Computed values

| crystal | space group | case | theory | remark | result | experiment |
|---|---|---|---|---|---|---|
| LiCSe2 | #14 | - | DFT-PBEsol | - | volume 20.0 Å^3/atom | - |
| CoSBr | - | nanosheet | DFT-PBE | - | E_vac − E_F 5.47 eV | - |
| ZnSe | #216 | at the lattice parameters of ZnS | DFT-PBEsol | - | total (electronic + ionic) dielectric constant 8.8 | unstrained ZnSe (phase not stated): static permittivity = 9.1 (single crystal, low frequency, cubic) |
| Al | #139 | - | EAM (force field) | - | total energy with respect to the face-centered cubic phase 47.25 meV atom⁻¹ | - |
| AlBiTi2O6 | #123 | at 7.5 GPa | DFT-r2SCAN | - | mean density of states in a window of roughly ±0.2 eV centred on E_F 0.068 states/eV per atom | - |
| Al3PAsSb | #44 | - | DFT-PBE | - | volume 24.6 Å^3/atom | - |
| WMoO5 | #38 | - | CHGNet 0.3.0 (machine-learned potential) | - | lowest optical phonon frequency at Γ (imaginary shown as negative) -65.91 1/cm | - |
| Hg2LiSi2 | #127 | at the lattice parameters of LiRh2Si2 | DFT-PBE | doubtful | mean density of states in a window of roughly ±0.2 eV centred on E_F 0.256 states/eV per atom | - |
| Ni2Pd3Co | #12 | -4.5% strain along [001], no Poisson relaxation | DFT-PBEsol | - | net magnetization 0.70 μ_B/atom | - |
| ordered SnS0.5SeTe0.5 | #156 | at the lattice parameters of Mo2SSe2Te | PBE+D3(BJ) | - | avg. NN distance r_NN 2.700 Å; avg. NN distance at the Sn site (6 neighbors) 2.809 Å | - |
| MgSnAs2 | I-42d | on the lattice of MgGeAs2 | DFT-PBEsol | - | calculated E_g 0.86 eV | - |
| AlB5N6 | #187 | - | PBE+D3(BJ) | - | volume 9.9 Å^3/atom | - |